r2SCAN (VASP) run on ScAl3 (No. 221), Mg_Sc at the (111) APB, with a shift of 1/2[1-10], relative to its site in the bulk (remark: not checked against measurements; the reference site may not be converged) finished: site energy ΔE with a coordination shell of 11 Al and 1 Sc, 1.2 Å from the central plane of the planar defect = -0.501 eV, site energy at 3.5 Å from the fault center with 12 Al neighbors = -0.158 eV, site energy at 5.9 Å from the fault center with 12 Al neighbors = 0.001 eV, site energy at 8.3 Å from the fault center with 12 Al neighbors = -0.038 eV
DFT (r2SCAN) run on amorphous In-Ga-Zn oxide (In:Ga:Zn = 10:1:1), O atom (bonded to 4 In; 2.90 Å from the defect) at an O vacancy (charge 0; the missing O was bonded to 3 In and 1 Ga; nearest metals Ga at 1.7 Å, In at 1.9 Å, In at 2.4 Å, In at 2.9 Å and In at 3.5 Å) (remark: such values missed their lab check; a learned potential made the glass) finished: ¹⁷O QCC (C_Q) = 2.21 MHz, EFG asymmetry parameter η = 0.45
DD-r2SCAN run on α-Al2O3 (R-3c), Ga on Al's site next to interstitial H, net spin 0 μB at charge -1 and 1 μB at charge -2 (remark: such values missed their lab check) finished: vertical absorption energy for exciting an electron from the defect at charge -2 to the conduction band = 3.01 eV, vertical luminescence energy for valence-band hole capture, initial defect charge -2 = 7.14 eV
ωB97X-D3(BJ) run on saddle point for the gas-phase MoO2F2 + BCl3 → MoO2ClF + BCl2F ligand-exchange reaction, singlet path finished: magnitude of the imaginary wavenumber = 187 cm⁻¹, total Hirshfeld charge of the reactant 1 fragment = 0.03 e
PBEsol on HSE06 geometries run on InGaZnO4 (P2/m), Hf on In's site next to Zn on Ga's site, Ga and Zn ordered in rows, charge +1, spin 1/2, on the In site with 6 O at a mean 2.19 Å, about Cs symmetry, nucleus: Ga with 5 O at 1.88 to 1.99 Å, 1.94 Å from the atom with the most spin (remark: not a gapped ground state in this method) finished: ⁶⁹Ga quadrupole coupling constant = 16.6 MHz, N↑ − N↓ in the atom's Voronoi cell = -0.005 electrons
DFT (LDA) run on layered hexagonal (held flat) ZnO with Ge on 4.17% of the cation sites and compensating vacancies on 4.17% of the cation sites, stress-free, one quasi-random Zn44Ge2O48 cell (remark: not checked against measurements) finished: a-axis lattice constant = 3.368 Å, lattice constant c = 4.410 Å
RPBE run on Mo (No. 229), ordered alloy with Be substituting for 1 of 16 Mo atoms, neutral Mo15Be cell of symmetry Pm-3m, in tension along [100], other stresses relaxed finished: true stress at 12.5% tensile strain = 23.1 GPa, true stress at 13.8% tensile strain = 22.8 GPa, true stress at 15% tensile strain = 21.5 GPa
LDA on r2SCAN+rVV10 geometries run on a shorted capacitor of polar (Pca21) ZrO2 (111) between Pd(111) electrodes, 6 cation planes thick, fcc Pd strained to fit the film, abrupt single-domain model, polarization counted from cubic fluorite (remark: the same calculation in HSE06 missed its lab check) finished: n-type SBH (polarization away from the interface) = 1.86 eV, electron barrier height for polarization directed toward the interface = 1.71 eV, hole barrier height for polarization directed away from the interface = 1.92 eV, hole Schottky barrier height with polarization pointing toward the interface = 2.08 eV
rev-vdW-DF2 run on reaction Al(C2H5)2(dmap)* → Al(C2H5)(dmap)* + C2H5* on Al-terminated NiAl(100), dmap: 1-dimethylamino-2-propoxide (remark: this method missed its lab check; no saddle was found on the path) finished: energy barrier of the proposed pathway from the adsorbed reactant = 0.00 eV, highest energy on the proposed pathway, relative to the vapor-phase reactant = -2.31 eV
r2SCAN+rVV10//rev-vdW-DF2 run on reaction SiH3N(CH3)2* → SiH2N(CH3)2* + H* on Si-terminated PtSi(011) (axes b < a < c) precovered with 3.8 CH3 per nm², 1.58 nm² cell (remark: the same calculation in rev-vdW-DF2 missed its lab check on clean surfaces' barriers; any barrier to entering the layer is left out) finished: ETS relative to the gas-phase reactant = -0.84 eV
LAK on r2SCAN geometries run on hexagonal AlN (P63mc) with Si substituting for 2.78% of the Al atoms (1.3×10²¹ cm⁻³), periodic array of neutral dopants, at the undoped r2SCAN lattice, site symmetry m, no spin-orbit coupling (remark: not checked against measurements; another form is close in energy, and other methods may prefer it) finished: electron–dopant coupling strength (RMS matrix element × cell volume, Δk = 0.63 Å⁻¹, 0.80 eV from the CB edge) = 46 eV Å³
r2SCAN molecular dynamics run on initially bare cubic TaN(100), then modified (added Cl: 7.8 per nm²), recoil ejection of Cl from the surface, kick along the outward normal to the Cl atom, which has 1 Cl-Ta bond to the surface and is outermost, 0.77 nm² cell at 0 K (remark: not checked against measurements; may be off, as the trajectory didn't conserve energy well; the fragment may still share charge with the slab where its flight was stopped; r2SCAN probably overstates the slab's magnetism) finished: recoil energy at the ejection threshold = 4.08 eV